aqueous cleavage of the Si-O bond of Si(OH)2F-OH by F⁻ with NH4⁺, associative reaction path, 1 M etchant as a preformed complex, 3 added explicit waters; LC-ωPBE-D3(BJ)/SMD//B3LYP-D4 (remark: this method missed its lab check; in ωB97M-V/SMD it lies below a neighboring minimum, so is no barrier from that side); G(TS2, 2 H transfers) − G(separated reactants) at 25 °C: 40.2 kJ mol⁻¹
monoclinic hafnium oxide (P21/c), nitrogen-tin pair (N_O–Sn_Hf), charge 0, spin 1/2, on the O site with 3 Hf at a mean 2.08 Å, about C1 symmetry, nucleus: Sn with 5 O at 2.03 to 2.15 Å and 1 N at 2.06 Å, part of the defect, 2.06 Å from the atom with the most spin; PBEsol on HSE06 geometries (remark: this charge is never the stable one; the isotropic part lacks core polarization); isotropic component of the tin-119 hyperfine tensor: 471 MHz; axial component b of the tin-119 hyperfine tensor (A∥ = A_iso + 2b): 7.81 MHz
NH2/NH-terminated β-Si3N4(0001) (6.0 NH2/nm², 6.0 NH/nm²), etch step (*N)2(*NH)SiF + HF(g) + H2O(g) → (*N)2SiF2···*NH2 + H2O(g) (HF adding across the Si-N back bond (to *NH), with H2O as the proton's relay; biaxially strained by -4%), A_cell = 1.38 nm²; HSE06-D3(BJ)//r²SCAN+rVV10 with a ωB97M-V cluster correction (remark: r2SCAN+rVV10 missed its lab check on barriers; other bonds change too); energy barrier from the adsorbed reactants to the transition state: 1.68 eV; E_TS (relative to separated reactants): 0.33 eV; energy barrier for the reverse reaction, starting from an intermediate: 0.95 eV; overall activation energy (maximum energy rise from any state to any later state, desorption included): 1.74 eV
tetragonal Ru2Al3 (I4/mmm), bound He–vacancy pair, with the vacancy on the Al site,, lowest inequivalent Al site, He next to 9 Al and 5 Ru, vacancy formation included, He chemical potential from He gas, removed Al from the pure element; PBEsol on rescaled r²SCAN geometries (remark: not checked against measurements); solution energy without ZPE correction: 4.71 eV; solution energy with zero-point vibrational energy (ZPVE) evaluated at the r2SCAN level: 4.80 eV
zinc-blende indium phosphide (F-43m), calcium-vacancy pair (Ca_In–V_In), in the energetically most favorable arrangement on its migration route; r²SCAN (remark: the pair may not be bound; a rival form or path lies close; this method missed its lab check); minimum principal component of the elastic dipole tensor, charge state -4, Fermi level at the valence band maximum (positive for expansion): -4.5 eV; P_2 (principal elastic dipole components ordered P_1 ≤ P_2 ≤ P_3, positive = expansive), q = -4, E_F = E_VBM: -2.6 eV; largest principal value of the elastic dipole tensor in charge state -4 with the Fermi level at the VBM (positive for lattice expansion): -1.9 eV
W on Hf's site near the interface of monoclinic HfO2(001) on amorphous SiO2, interface 2 + 1.1 Å into m-HfO2, 7 oxygen neighbours; HSE06 (remark: one site in one model; this method missed its lab check; includes rebonding); vertical +2→+1 transition level above the VBM of monoclinic HfO2: 4.40 eV; reorganization energy in the final charge state, q = +2 → +1: 1.30 eV; vertical +1→+2 transition level above the VBM of monoclinic HfO2: 1.88 eV; reorganization energy in the final charge state, q = +1 → +2: 1.22 eV; ΔQ between the relaxed geometries of charge states +2 and +1: 8.0 amu^½ Å
O vacancy plus H close to the interface between amorphous SiO2 and β-phase Ga2O3(-201), 1.0 Å into β-Ga2O3 from interface 1; r²SCAN (remark: one site in one model; the passivant doesn't stay bonded at the defect; a nearby site is lower; a lower state of another sort isn't counted; includes a wider rearrangement of the stack; its depth differs with its charge; the same calculation in HSE06 missed its lab check); ε(+3/+1) above the β-Ga2O3 valence band maximum: 1.49 eV
Sc-N bond breaking by H3PO4(aq) in ScN modeled as a Sc(OH)F(H2O)-NHSc(OH)2(H2O) cluster, 3 additional explicit waters, etchant concentration 1 mol L⁻¹, via initial coordination of the entering ligand to the metal, not the lowest route located; PBE0-D3(BJ)/SMD//B3LYP-D4 (remark: this method missed its lab check; the metal has fewer neighbors than in many solids, so may react far more easily than its film; the metal may hold too few waters; ωB97M-V's barriers on metals are below measured ones; forms with a further bridge, which can be much lower, were left out); overall free-energy barrier ΔG‡ (25 °C, largest climb from the reactants or any earlier minimum): 50.0 kJ mol⁻¹
amorphous SiO2 with 4.1 OH per nm², reaction O-H* + SiH2(NHtBu)2 → O-SiH2(NHtBu)* + tBuNH2 (first ligand exchange), 1.45 nm² cell; ωB97M-V//r²SCAN+rVV10 (remark: r2SCAN+rVV10 missed its lab check on barriers; one patch of a glass that a learned potential made); highest minimum-to-saddle barrier: 0.44 eV; reverse barrier (largest rise from a minimum to a saddle): 0.68 eV
clean TiN(100), C atom (bonded to 3 H and N; one of 8 alike) of intact adsorbed Zr(NMe2)4, adsorbed at an areal density of 0.86/nm²; RPBE ΔSCF on r²SCAN+rVV10 geometries (remark: not checked against measurements; the hole is probably overscreened in this small cell); core-level C 1s binding-energy shift (relative to C bonded to 3 H and N in gaseous Zr(NMe2)4, a mean over 8 such atoms, after adding the adsorbate-free surface's work function): -1.65 eV
B* on Ir(100); rev-vdW-DF2 (remark: this method missed its lab check); energy of formation from BH3(g) and H2(g): -2.45 eV
substrate-free Hf0.5Zr0.5O2 film 6 cation layers thick, cut parallel to the (101) plane of the tetragonal P42/nmc crystal, indexed on a 3.6 × 3.6 × 5.2 Å cell, Hf and Zr in alternate planes, 1×2 cell, bare, doped with 2 Y for Hf and 1 O vacancy per 90 Å² cell, dopants in the middle layers; one-shot HSE06 on r²SCAN+rVV10 orbitals and geometries (remark: not checked against measurements; the k-mesh can miss a band edge); IP (face with the higher vacuum level prior to doping): 7.91 eV; ionisation energy at the face with the lower vacuum level before doping: 7.82 eV; EA, face with the higher undoped vacuum level: 2.36 eV; χ at the face whose vacuum level was lower before doping: 2.27 eV; calculated band gap (counting any surface states): 5.55 eV